Calculated properties

According to r2SCAN, Al₂GdSi₂C₄ in P3̄m1, trigonal has a calculated band gap of 0.00 eV.